Computed values

At the r2SCAN+U level, orthorhombic MnTcO3 (Pnma) shows a bulk elastic modulus of 203 GPa.
At the r2SCAN+rVV10 level, monoclinic BaGa2BiAs (P2_1/m) shows a bulk elastic modulus of 47 GPa.
According to r2SCAN meta-GGA, cubic HfNi3 (Pm-3m) has a bulk elastic modulus of 198 GPa.
At the r2SCAN meta-GGA level, CdMoN2 (P63/mmc) shows a bulk elastic modulus of 226 GPa.
At the r2SCAN+U level, tetragonal SrCa3Cr4O8 (P4/mmm) shows a bulk elastic modulus of 127 GPa.
At the r2SCAN+rVV10 level, trigonal CdSn3As2 (P3m1) shows a bulk elastic modulus of 49 GPa.
According to r2SCAN+U, monoclinic TiV2O5 (Cc) has a bulk elastic modulus of 206 GPa.
At the r2SCAN+U level, tetragonal KTi2F7 (I4/mmm) shows a bulk elastic modulus of 54 GPa.
According to r2SCAN meta-GGA, BaCu2S2 (Pnma) has a bulk elastic modulus of 73 GPa.
At the r2SCAN meta-GGA level, monoclinic Th5Ir2Pt2Cd (P2/m) shows a bulk elastic modulus of 118 GPa.
According to r2SCAN+U, rhombohedral Ba3LaMo3O12 (R3c) has a bulk elastic modulus of 37 GPa.
According to r2SCAN meta-GGA, MnCoAs (P4/nmm) has a bulk elastic modulus of 119 GPa.